First-principles data

According to r2SCAN, Rb2NaP in P63/mmc has a calculated electronic band gap of 0.65 eV. At the WC level, I5In4K in #87 shows a calculated electronic band gap of 1.61 eV. According to r2SCAN, Rb5AgC2O6F2 in Pm has a calculated electronic band gap of 2.75 eV. At the PBEsol+DMFT level, MgRh5 in #65 shows a calculated electronic band gap of 0.00 eV.